Relaxed structures from a DFT study of interstitial H near the interface of orthorhombic Hf0.5Zr0.5O2(100) on amorphous Al2O3

They can include metastable forms and reference structures, such as a clean host or a free molecule. Learned potentials proposed many of the starting structures, and made any amorphous part.

A periodic cell (Al54HHf25O181Zr25, charge +1), relaxed in HSE06:
286
Lattice="11.3069 0 0 0.0483 11.343 0 0 0 24.4208" pbc="T T T"
O 6.214 1.588 0.099
O 7.113 3.959 0.067
O 3.622 8.167 0.12
O 7.532 8.675 0.113
O 4.487 10.77 0.097
O 1.382 3.391 0.16
O 4.703 4.486 0.232
O 8.632 6.104 0.167
O 10.081 10.071 0.389
O 8.964 2.179 0.468
O 11.138 6.454 0.511
O 1.811 10.989 0.521
Zr 6.416 11.1 0.942
Zr 1.912 1.64 1.13
Zr 8.872 4.249 1.142
Zr 4.148 6.375 1.054
Zr 11.104 8.309 1.225
Hf 1.077 5.06 1.41
Hf 9.869 0.615 1.545
Hf 5.543 3.033 1.462
Hf 7.555 7.208 1.505
Hf 3.247 9.727 1.46
O 3.779 1.821 1.807
O 8.159 10.957 1.964
O 10.648 4.043 2.075
O 1.535 8.606 2.074
O 5.924 6.19 2.246
O 9.451 7.921 2.417
O 0.415 1.141 2.487
O 2.795 5.642 2.519
O 5.085 10.212 2.466
O 7.307 3.41 2.567
O 6.055 1.214 2.706
O 3.852 7.999 2.736
O 1.627 3.398 2.78
O 8.366 5.665 2.794
O 10.555 10.292 2.865
O 0.38 6.41 3.092
O 7.101 8.547 3.101
O 2.648 10.945 3.116
O 9.395 1.775 3.203
O 4.882 3.95 3.215
Zr 4.346 0.63 3.715
Zr 8.796 9.654 3.698
Zr 11.147 2.888 3.771
Zr 2.109 7.423 3.781
Zr 6.591 5.122 3.856
Hf 7.559 1.839 4.07
Hf 3.073 4.08 4.106
Hf 9.884 6.365 4.069
Hf 5.327 8.643 4.08
Hf 0.803 10.893 4.09
O 3.19 2.02 4.629
O 7.735 11.115 4.633
O 10.02 4.336 4.673
O 5.464 6.612 4.717
O 0.955 8.859 4.652
O 0.155 1.278 5.122
O 2.419 5.821 5.121
O 9.22 8.097 5.083
O 4.696 10.385 5.113
O 6.942 3.531 5.189
O 5.812 1.292 5.371
O 1.315 3.543 5.402
O 8.101 5.824 5.383
O 3.561 8.115 5.381
O 10.379 10.366 5.435
O 8.852 2.031 5.824
O 4.349 4.293 5.844
O 11.136 6.574 5.803
O 6.631 8.858 5.8
O 2.098 11.089 5.827
Zr 1.958 1.78 6.389
Zr 8.749 4.077 6.405
Zr 4.228 6.354 6.4
Zr 11.007 8.627 6.386
Zr 6.51 10.895 6.378
Hf 9.982 0.61 6.712
Hf 5.5 2.866 6.739
Hf 0.962 5.139 6.713
Hf 7.75 7.414 6.704
Hf 3.262 9.691 6.728
O 3.786 1.716 7.304
O 10.576 3.994 7.323
O 6.073 6.262 7.273
O 1.532 8.592 7.299
O 8.312 10.834 7.316
O 0.456 1.113 7.728
O 2.728 5.662 7.707
O 7.267 3.404 7.771
O 9.516 7.952 7.754
O 5.049 10.198 7.788
O 6.147 1.145 8.036
O 1.618 3.379 8.034
O 8.439 5.663 7.995
O 3.894 7.95 8.001
O 10.645 10.199 8.024
O 0.377 6.303 8.441
O 9.412 1.77 8.486
O 4.915 3.971 8.495
O 7.166 8.517 8.458
O 2.693 10.808 8.492
Zr 4.392 0.563 9.029
Zr 11.124 2.847 9.033
Zr 6.624 5.144 9.019
Zr 2.111 7.391 8.984
Zr 8.847 9.718 9.062
Hf 3.104 3.982 9.345
Hf 9.864 6.415 9.323
Hf 0.828 10.81 9.282
Hf 7.611 1.843 9.41
Hf 5.383 8.553 9.398
O 5.377 6.518 9.845
O 3.226 1.953 9.943
O 0.937 8.821 9.92
O 7.722 11.163 9.99
O 10.173 4.4 10.054
O 2.432 5.717 10.23
O 0.209 1.178 10.303
O 7.044 3.576 10.371
O 9.262 8.128 10.408
O 4.74 10.313 10.513
O 8.096 5.853 10.558
O 10.296 10.445 10.62
O 5.761 1.327 10.705
O 1.334 3.439 10.668
O 3.509 8.031 10.657
O 6.758 8.876 11.03
O 11.104 6.681 11.112
O 8.932 2.041 11.161
O 4.365 4.229 11.234
O 2.118 10.912 11.193
Zr 1.881 1.547 11.517
Zr 4.07 6.249 11.643
Zr 11.026 8.771 11.627
Zr 8.67 4.139 11.673
Hf 0.756 5.094 11.684
Zr 6.516 10.833 11.69
Hf 7.85 7.385 11.961
Hf 3.366 9.509 12.09
Hf 10.023 0.62 12.179
Hf 5.363 2.717 12.169
O 5.881 6.806 12.343
O 3.428 2.002 12.738
O 10.572 4.162 12.691
O 8.433 10.685 12.73
O 2.256 5.787 12.754
O 1.469 8.496 12.783
O 0.402 1.665 12.932
O 7.113 3.349 12.957
O 8.319 5.676 13.118
O 9.653 8.064 13.119
O 11.112 10.351 13.089
O 6.06 0.876 13.205
O 5.165 9.74 13.21
O 3.77 7.624 13.392
O 7.358 8.226 13.84
O 9.435 2.02 13.905
Al 5.583 7.792 13.884
O 2.843 10.417 13.881
Al 10.981 2.998 14.005
Al 2.072 7.093 14.053
Al 8.647 9.477 14.077
Al 2.972 2.826 14.223
O 4.438 3.762 14.225
Al 1.179 9.852 14.156
Al 7.911 2.737 14.383
O 1.425 3.613 14.372
O 0.303 6.371 14.546
Al 10.139 7.316 14.736
Al 6.408 0.3 14.822
Al 7.642 5.75 14.755
O 5.893 6.101 14.805
Al 4.178 9.936 14.983
Al 4.453 5.18 15.231
O 1.636 8.415 15.278
O 7.743 10.504 15.277
O 8.004 4.146 15.443
O 2.753 5.833 15.379
O 10.008 9.022 15.384
O 2.849 1.576 15.472
O 7.016 1.765 15.493
Al 0.928 4.966 15.497
O 5.184 8.517 15.503
H 3.734 1.143 15.555
O 10.705 3.95 15.625
O 0.733 10.921 15.588
O 4.978 0 15.793
O 8.882 6.592 15.75
O 3.13 10.081 16.527
Al 1.796 0.565 16.556
Al 10.976 9.927 16.564
Al 9.289 4.03 16.678
Al 2.208 8.649 16.941
O 4.427 4.885 16.982
Al 6.082 8.13 16.997
Al 8.195 10.296 16.973
Al 7.337 1.968 17.195
O 9.085 2.332 17.252
O 1.183 5.218 17.28
O 7.817 8.629 17.343
O 6.615 6.461 17.438
O 9.808 10.912 17.415
Al 2.928 5.691 17.51
Al 4.382 10.976 17.564
O 0.57 1.304 17.661
Al 8.525 6.888 17.71
O 7.291 0.28 17.774
O 3.102 7.417 17.772
O 0.706 9.175 17.79
O 2.887 0.674 17.94
O 6.44 3.211 17.863
Al 5.938 4.846 17.92
O 5.29 9.405 17.919
O 8.926 5.093 18.024
Al 10.188 1.225 18.11
O 10.322 7.149 18.268
Al 0.213 5.861 18.627
O 5.088 0.257 19.061
Al 1.67 1.104 19.197
O 3.117 5.371 19.326
Al 0.042 8.349 19.31
Al 6.927 0.093 19.51
O 1.219 7.019 19.487
Al 5.003 9.229 19.636
O 10.211 2.079 19.704
O 1.668 2.859 19.726
O 5.881 4.932 19.684
O 7.971 6.828 19.729
O 10.834 4.726 19.777
Al 3.058 7.261 19.794
O 3.224 9.22 19.849
O 4.988 7.487 19.874
Al 9.027 5.141 19.971
O 0.545 11.195 19.97
O 8.75 0.15 20.093
O 9.834 8.911 20.14
O 4.449 2.84 20.342
O 8.138 3.684 20.32
Al 3.052 3.891 20.253
O 6.808 1.637 20.361
Al 0.067 3.187 20.396
Al 6.3 6.463 20.354
O 6.437 9.987 20.365
Al 4.455 1.084 20.473
Al 6.288 3.378 20.503
O 2.765 0.565 20.551
Al 8.609 1.956 20.626
Al 10.259 10.599 20.672
Al 2.06 10.253 20.765
O 0.824 8.954 20.974
Al 8.907 7.708 21.152
O 9.313 6.001 21.568
O 3.032 7.178 21.81
O 2.498 4.293 21.937
O 5.015 0.284 21.977
O 0.208 2.743 22.103
O 6.413 6.253 22.088
O 7.745 8.711 22.055
Al 6.335 10.28 22.12
O 6.25 3.515 22.305
O 8.751 2.059 22.394
O 0.466 6.363 22.439
Al 0.272 8.123 22.414
O 2.788 10.093 22.43
O 10.315 10.562 22.422
Al 2.122 5.903 22.649
O 5.3 8.883 22.564
Al 3.597 8.551 22.817
Al 1.782 2.97 22.912
O 9.869 7.989 22.902
Al 3.646 0.138 23.113
Al 6.595 7.773 23.125
Al 10.062 6.002 23.294
O 2.731 1.599 23.396
Al 7.322 2.487 23.417
Al 10.187 2.466 23.416
Al 6.061 4.975 23.419
Al 8.849 9.577 23.42
O 7.433 10.863 23.405
O 10.041 4.222 23.776
O 0.816 8.934 23.843
Al 0.248 10.675 23.831
O 11.139 1.096 24.24
O 5.931 6.676 24.347
O 2.426 5.824 24.374

A periodic cell (Al54HHf25O181Zr25, net moment 1 μB), relaxed in HSE06:
286
Lattice="11.3069 0 0 0.0483 11.343 0 0 0 24.4208" pbc="T T T"
O 6.213 1.605 0.093
O 7.115 3.976 0.06
O 3.619 8.184 0.117
O 7.536 8.684 0.107
O 4.486 10.785 0.094
O 1.381 3.406 0.154
O 4.703 4.502 0.226
O 8.633 6.115 0.167
O 10.081 10.082 0.387
O 8.965 2.193 0.467
O 11.138 6.468 0.507
O 1.812 11.005 0.517
Zr 6.415 11.122 0.945
Zr 1.912 1.657 1.13
Zr 8.872 4.262 1.146
Zr 4.149 6.393 1.053
Zr 11.105 8.321 1.23
Hf 1.079 5.077 1.41
Hf 9.872 0.629 1.547
Hf 5.545 3.052 1.46
Hf 7.557 7.224 1.506
Hf 3.249 9.744 1.463
O 3.779 1.839 1.795
O 8.159 10.975 1.954
O 10.652 4.057 2.07
O 1.54 8.622 2.069
O 5.928 6.2 2.237
O 9.453 7.938 2.417
O 0.42 1.158 2.49
O 2.797 5.66 2.514
O 5.088 10.232 2.463
O 7.311 3.426 2.56
O 6.055 1.234 2.699
O 3.856 8.018 2.733
O 1.63 3.416 2.772
O 8.369 5.682 2.794
O 10.556 10.311 2.864
O 0.381 6.431 3.086
O 7.103 8.564 3.096
O 2.651 10.961 3.115
O 9.401 1.792 3.199
O 4.884 3.967 3.206
Zr 4.35 0.648 3.721
Zr 8.8 9.67 3.706
Zr 11.154 2.906 3.775
Zr 2.112 7.446 3.785
Zr 6.593 5.143 3.86
Hf 7.565 1.854 4.071
Hf 3.077 4.1 4.106
Hf 9.888 6.383 4.079
Hf 5.331 8.664 4.085
Hf 0.805 10.915 4.099
O 3.191 2.039 4.621
O 0.956 8.882 4.644
O 7.732 11.131 4.619
O 10.023 4.353 4.666
O 5.466 6.632 4.706
O 0.158 1.301 5.133
O 2.422 5.842 5.113
O 9.224 8.119 5.084
O 4.698 10.407 5.112
O 6.946 3.548 5.179
O 5.817 1.311 5.362
O 1.318 3.566 5.389
O 8.107 5.841 5.383
O 3.57 8.136 5.376
O 10.382 10.389 5.429
O 8.853 2.043 5.817
O 4.356 4.314 5.828
O 11.139 6.596 5.8
O 6.638 8.877 5.792
O 2.093 11.108 5.833
Zr 1.962 1.806 6.398
Zr 8.752 4.088 6.41
Zr 4.232 6.379 6.403
Zr 11.015 8.659 6.399
Zr 6.515 10.915 6.384
Hf 9.991 0.625 6.732
Hf 5.505 2.885 6.734
Hf 0.968 5.162 6.714
Hf 7.757 7.438 6.711
Hf 3.261 9.712 6.743
O 3.792 1.729 7.286
O 10.581 4.011 7.315
O 6.079 6.291 7.26
O 1.543 8.581 7.276
O 8.323 10.839 7.301
O 2.732 5.689 7.696
O 0.463 1.152 7.761
O 7.267 3.427 7.757
O 9.531 7.971 7.753
O 5.066 10.207 7.782
O 6.149 1.162 8.022
O 1.641 3.403 8.003
O 8.442 5.684 7.992
O 3.897 7.97 8.002
O 10.673 10.241 8.021
O 0.376 6.304 8.443
O 9.399 1.793 8.475
O 4.923 4.019 8.461
O 7.175 8.526 8.458
O 2.709 10.807 8.495
Zr 4.392 0.578 9.031
Zr 11.137 2.855 9.023
Zr 6.628 5.168 9.015
Zr 2.104 7.42 8.988
Zr 8.887 9.726 9.057
Hf 3.123 4.017 9.325
Hf 9.865 6.41 9.333
Hf 7.608 1.849 9.419
Hf 5.389 8.576 9.399
Hf 0.848 10.891 9.374
O 5.377 6.54 9.838
O 3.356 2.042 9.942
O 0.938 8.826 9.914
O 10.148 4.395 10.049
O 7.73 11.152 9.966
O 2.433 5.74 10.224
O 7.022 3.598 10.35
O 11.279 1.22 10.42
O 9.255 8.121 10.407
O 4.727 10.332 10.522
O 1.323 3.456 10.594
O 8.088 5.858 10.565
O 10.294 10.412 10.617
O 5.801 1.317 10.693
O 3.508 8.053 10.659
O 6.736 8.871 11.038
O 11.107 6.676 11.113
O 8.824 2.043 11.194
O 4.366 4.266 11.234
O 2.054 10.861 11.25
Zr 1.845 1.565 11.404
Zr 4.064 6.266 11.64
Zr 11.027 8.769 11.623
Zr 8.643 4.127 11.68
Hf 0.755 5.087 11.672
Zr 6.546 10.84 11.686
Hf 7.841 7.387 11.964
Hf 5.328 2.702 12.133
Hf 3.36 9.519 12.091
Hf 10.049 0.653 12.154
O 5.877 6.804 12.349
O 3.441 1.979 12.681
O 10.572 4.165 12.674
O 2.246 5.795 12.749
O 8.414 10.655 12.701
O 1.464 8.495 12.805
O 0.381 1.658 12.947
O 7.056 3.383 12.959
O 8.319 5.676 13.127
O 9.641 8.05 13.113
O 11.076 10.331 13.099
O 6.075 0.878 13.194
O 5.148 9.743 13.243
O 3.762 7.628 13.388
O 9.404 2.059 13.884
Al 5.572 7.779 13.89
O 7.349 8.217 13.857
O 2.825 10.445 13.919
Al 10.98 2.994 13.991
Al 2.071 7.09 14.057
Al 8.654 9.475 14.06
Al 2.932 2.773 14.169
Al 1.145 9.825 14.16
O 4.389 3.712 14.26
Al 7.869 2.741 14.363
O 1.423 3.643 14.354
H 2.724 0.59 14.538
O 0.294 6.377 14.556
Al 10.111 7.291 14.724
Al 6.406 0.293 14.809
Al 7.619 5.735 14.752
O 5.87 6.069 14.798
Al 4.197 9.922 14.999
O 2.596 1.348 15.174
Al 4.432 5.144 15.231
O 1.665 8.406 15.287
O 7.775 10.518 15.26
O 7.982 4.136 15.448
O 2.748 5.835 15.391
O 9.995 8.984 15.391
O 7.001 1.763 15.49
Al 0.922 4.965 15.49
O 5.145 8.469 15.518
O 10.701 3.949 15.624
O 0.696 10.859 15.603
O 8.862 6.571 15.755
O 5.091 11.257 15.806
Al 1.795 0.508 16.542
Al 10.947 9.885 16.579
O 3.098 10.123 16.553
Al 9.282 4.024 16.668
Al 2.209 8.661 16.949
O 4.418 4.874 16.989
Al 6.061 8.129 17.008
Al 8.177 10.294 16.962
Al 7.331 1.971 17.184
O 9.083 2.324 17.249
O 1.176 5.218 17.28
O 7.799 8.627 17.338
O 6.602 6.459 17.442
O 9.792 10.886 17.43
Al 2.921 5.699 17.496
Al 4.402 11.044 17.515
O 0.564 1.258 17.657
Al 8.513 6.882 17.695
O 7.292 0.285 17.774
O 3.095 7.423 17.78
O 0.7 9.161 17.803
O 2.924 0.801 17.873
O 6.444 3.207 17.885
Al 5.931 4.842 17.919
O 5.273 9.421 17.907
O 8.918 5.087 18.021
Al 10.181 1.207 18.102
O 10.311 7.145 18.272
Al 0.206 5.859 18.624
O 5.086 0.267 19.051
Al 1.686 1.122 19.161
O 3.113 5.379 19.321
Al 0.035 8.342 19.317
Al 6.923 0.098 19.505
O 1.209 7.012 19.496
Al 4.984 9.252 19.617
O 10.205 2.077 19.695
O 1.662 2.868 19.716
O 5.874 4.941 19.685
O 7.964 6.832 19.727
O 10.827 4.724 19.775
Al 3.052 7.268 19.786
O 3.208 9.223 19.846
O 4.983 7.506 19.868
Al 9.021 5.146 19.965
O 0.548 11.206 19.971
O 8.745 0.152 20.099
O 9.829 8.915 20.14
Al 3.047 3.9 20.245
O 4.444 2.849 20.34
O 8.135 3.688 20.319
Al 6.292 6.477 20.346
O 6.801 1.639 20.365
Al 0.06 3.183 20.388
O 6.422 9.996 20.361
O 2.771 0.566 20.509
Al 4.458 1.094 20.461
Al 6.285 3.385 20.495
Al 8.605 1.959 20.623
Al 10.261 10.604 20.669
Al 2.049 10.265 20.755
O 0.817 8.961 20.974
Al 8.9 7.714 21.148
O 9.31 6.008 21.565
O 3.029 7.19 21.809
O 2.492 4.304 21.931
O 5.006 0.296 21.972
O 7.741 8.722 22.049
O 0.203 2.749 22.098
O 6.407 6.268 22.082
Al 6.328 10.292 22.115
O 6.247 3.529 22.299
O 8.748 2.07 22.392
O 0.463 6.373 22.439
Al 0.267 8.132 22.415
O 2.782 10.11 22.421
O 10.314 10.572 22.42
Al 2.12 5.914 22.646
O 5.295 8.897 22.567
Al 3.591 8.566 22.813
Al 1.775 2.983 22.907
O 9.864 7.998 22.898
Al 3.642 0.15 23.112
Al 6.592 7.787 23.121
Al 10.059 6.012 23.293
O 2.726 1.611 23.382
Al 7.319 2.504 23.412
Al 10.183 2.478 23.416
Al 6.059 4.99 23.414
Al 8.846 9.588 23.418
O 7.428 10.873 23.4
O 10.04 4.233 23.773
O 0.815 8.945 23.84
Al 0.248 10.686 23.831
O 11.137 1.108 24.238
O 5.929 6.691 24.342
O 2.427 5.838 24.37

A periodic cell (Al54HHf25O181Zr25, charge -1), relaxed in HSE06:
286
Lattice="11.3069 0 0 0.0483 11.343 0 0 0 24.4208" pbc="T T T"
O 6.2 1.601 0.097
O 7.111 3.967 0.059
O 3.615 8.174 0.119
O 7.543 8.663 0.103
O 4.477 10.78 0.093
O 1.38 3.392 0.168
O 4.7 4.494 0.233
O 8.631 6.099 0.175
O 10.075 10.067 0.392
O 8.968 2.182 0.488
O 11.136 6.455 0.516
O 1.805 10.99 0.518
Zr 6.406 11.118 0.955
Zr 1.909 1.64 1.136
Zr 4.146 6.386 1.063
Zr 8.868 4.245 1.157
Zr 11.102 8.309 1.235
Hf 1.077 5.064 1.424
Hf 5.537 3.046 1.47
Hf 7.557 7.208 1.51
Hf 3.246 9.733 1.464
Hf 9.866 0.615 1.555
O 3.775 1.832 1.796
O 8.153 10.959 1.954
O 10.649 4.047 2.077
O 1.539 8.606 2.071
O 5.93 6.18 2.239
O 9.452 7.922 2.42
O 0.415 1.144 2.49
O 2.799 5.644 2.522
O 5.087 10.218 2.456
O 7.307 3.414 2.564
O 6.05 1.223 2.705
O 3.857 8.003 2.733
O 1.625 3.405 2.788
O 8.368 5.669 2.8
O 10.551 10.296 2.872
O 0.384 6.414 3.091
O 7.103 8.552 3.093
O 2.647 10.952 3.112
O 9.396 1.78 3.207
O 4.882 3.954 3.216
Zr 4.348 0.633 3.731
Zr 8.798 9.652 3.716
Zr 11.152 2.888 3.787
Zr 2.115 7.43 3.794
Zr 6.595 5.127 3.873
Hf 7.561 1.845 4.084
Hf 3.076 4.082 4.122
Hf 9.893 6.361 4.085
Hf 5.335 8.645 4.091
Hf 0.802 10.895 4.108
O 3.194 2.022 4.627
O 0.956 8.862 4.645
O 7.737 11.12 4.619
O 10.026 4.335 4.668
O 5.463 6.615 4.708
O 0.155 1.283 5.126
O 2.423 5.826 5.119
O 9.227 8.097 5.085
O 4.699 10.387 5.097
O 6.943 3.535 5.185
O 5.815 1.296 5.37
O 1.33 3.541 5.412
O 8.114 5.821 5.385
O 3.568 8.122 5.377
O 10.387 10.367 5.441
O 8.848 2.028 5.825
O 4.355 4.298 5.84
O 11.143 6.569 5.806
O 6.648 8.857 5.786
O 2.102 11.094 5.827
Zr 1.958 1.784 6.419
Zr 8.764 4.077 6.434
Zr 4.228 6.362 6.416
Zr 11.007 8.627 6.413
Zr 6.516 10.899 6.388
Hf 9.978 0.613 6.739
Hf 0.966 5.133 6.739
Hf 7.773 7.41 6.72
Hf 3.257 9.695 6.745
Hf 5.495 2.87 6.757
O 3.788 1.705 7.3
O 10.594 3.972 7.308
O 6.08 6.264 7.262
O 1.538 8.591 7.282
O 8.308 10.834 7.312
O 0.466 1.101 7.732
O 2.737 5.67 7.704
O 7.268 3.412 7.755
O 9.534 7.937 7.758
O 5.051 10.208 7.751
O 6.155 1.152 8.03
O 8.454 5.666 7.998
O 3.904 7.954 7.991
O 10.613 10.198 8.024
O 1.631 3.381 8.066
O 0.393 6.266 8.444
O 7.18 8.52 8.434
O 9.428 1.766 8.489
O 4.904 3.962 8.499
O 2.695 10.792 8.519
Zr 4.42 0.559 9.048
Zr 6.632 5.149 9.026
Zr 2.129 7.369 9.011
Zr 11.156 2.842 9.095
Zr 8.834 9.706 9.106
Hf 0.804 10.787 9.285
Hf 7.629 1.846 9.423
Hf 3.108 3.972 9.425
Hf 9.912 6.387 9.371
Hf 5.402 8.547 9.388
O 5.388 6.532 9.838
O 0.847 8.723 9.832
O 3.201 1.912 9.955
O 10.108 4.361 10.004
O 7.717 11.178 9.971
O 2.464 5.728 10.248
O 0.248 1.181 10.312
O 7.067 3.592 10.333
O 9.32 8.109 10.417
O 4.807 10.276 10.405
O 8.084 5.885 10.55
O 10.288 10.435 10.629
O 5.761 1.363 10.709
O 1.357 3.446 10.739
O 3.514 8.085 10.659
O 6.828 8.908 10.991
O 8.922 2.031 11.157
O 4.411 4.272 11.22
O 11.138 6.594 11.19
O 1.785 10.684 11.183
Zr 1.997 1.352 11.58
Zr 11.105 8.77 11.639
Zr 8.642 4.162 11.655
Zr 4.099 6.321 11.654
Zr 6.491 10.87 11.701
H 3.656 0.209 11.944
Hf 0.825 5.022 11.886
Hf 7.895 7.43 11.963
Hf 3.37 9.652 12.088
Hf 10.044 0.623 12.164
Hf 5.31 2.741 12.236
O 5.911 6.878 12.341
O 10.462 4.115 12.655
O 2.358 5.935 12.745
O 8.422 10.727 12.696
O 3.364 2.225 12.767
O 1.478 8.529 12.833
O 0.436 1.631 12.929
O 7.109 3.387 12.957
O 8.331 5.717 13.102
O 9.694 8.106 13.116
O 6.076 0.934 13.213
O 5.237 9.793 13.208
O 11.068 10.355 13.159
O 3.819 7.72 13.453
O 7.417 8.282 13.826
O 9.447 1.982 13.904
Al 10.99 2.978 13.941
O 1.337 3.933 13.946
Al 5.639 7.865 13.874
O 2.842 10.431 13.935
Al 8.703 9.548 14.05
Al 2.109 7.182 14.055
Al 2.878 3.024 14.23
O 4.437 3.862 14.203
Al 1.175 9.9 14.213
Al 7.929 2.731 14.353
O 0.299 6.402 14.5
Al 7.686 5.757 14.74
Al 10.167 7.38 14.734
Al 6.396 0.325 14.825
O 5.952 6.135 14.808
Al 4.21 9.946 15.007
Al 4.491 5.249 15.225
O 1.57 8.432 15.322
O 7.793 10.565 15.258
O 8.081 4.15 15.411
Al 0.927 4.996 15.424
O 2.752 5.846 15.391
O 10.034 9.067 15.416
O 7.013 1.803 15.484
O 5.289 8.545 15.5
O 2.333 2.143 15.554
O 10.789 3.88 15.599
O 8.921 6.61 15.741
O 0.779 10.985 15.657
O 5.067 11.322 15.808
Al 1.667 0.924 16.499
O 3.252 9.927 16.544
Al 11.023 9.967 16.601
Al 9.353 4.005 16.651
Al 8.224 10.314 16.948
O 4.454 4.942 16.975
Al 6.136 8.161 16.997
Al 2.206 8.648 16.967
Al 7.323 1.992 17.179
O 1.152 5.238 17.241
O 9.074 2.341 17.268
O 7.869 8.643 17.335
O 6.658 6.477 17.449
Al 2.909 5.675 17.476
O 9.823 10.917 17.452
Al 4.348 11.002 17.491
Al 8.559 6.888 17.668
O 7.318 0.302 17.764
O 2.792 0.641 17.847
O 0.481 1.403 17.753
O 3.069 7.39 17.803
O 0.713 9.174 17.834
O 6.447 3.235 17.881
Al 5.949 4.873 17.916
O 5.354 9.419 17.94
O 8.976 5.085 17.995
Al 10.121 1.226 18.172
O 10.323 7.15 18.279
Al 0.204 5.85 18.614
O 5.061 0.312 18.996
Al 1.645 1.078 19.172
O 3.089 5.341 19.308
Al 0.038 8.336 19.321
Al 6.883 0.101 19.472
O 1.197 6.992 19.515
Al 4.987 9.208 19.617
O 5.86 4.941 19.683
O 7.976 6.808 19.741
O 10.165 2.082 19.763
O 1.658 2.831 19.761
O 10.834 4.713 19.778
Al 3.042 7.237 19.77
O 4.979 7.473 19.884
O 3.213 9.196 19.852
Al 9.027 5.135 19.962
O 0.524 11.189 19.994
O 8.724 0.148 20.09
O 9.829 8.902 20.153
O 4.432 2.839 20.343
O 8.112 3.691 20.322
Al 3.03 3.879 20.252
Al 4.444 1.081 20.444
O 6.779 1.634 20.364
Al 0.055 3.174 20.407
Al 6.302 6.462 20.355
O 6.384 10.02 20.368
O 2.765 0.536 20.503
Al 6.262 3.382 20.486
Al 8.571 1.956 20.644
Al 10.233 10.595 20.673
Al 2.05 10.239 20.754
O 0.821 8.941 20.985
Al 8.903 7.695 21.155
O 9.318 5.988 21.574
O 3.03 7.169 21.819
O 2.488 4.292 21.944
O 4.991 0.303 21.973
O 7.737 8.713 22.04
O 0.189 2.745 22.12
O 6.414 6.259 22.092
Al 6.309 10.299 22.119
O 6.223 3.529 22.297
O 8.719 2.063 22.411
Al 0.264 8.114 22.418
O 2.78 10.094 22.423
O 10.289 10.561 22.426
O 0.462 6.356 22.454
O 5.293 8.891 22.571
Al 2.12 5.901 22.657
Al 3.589 8.551 22.812
Al 1.764 2.974 22.917
O 9.859 7.982 22.903
Al 3.629 0.14 23.11
Al 6.592 7.783 23.122
Al 10.057 5.995 23.302
O 2.711 1.597 23.387
Al 7.284 2.504 23.405
Al 10.167 2.464 23.428
Al 6.052 4.988 23.421
Al 8.838 9.576 23.417
O 7.413 10.86 23.407
O 10.033 4.219 23.785
O 0.805 8.934 23.842
Al 0.234 10.673 23.832
O 11.126 1.091 24.239
O 5.921 6.687 24.345
O 2.424 5.827 24.382
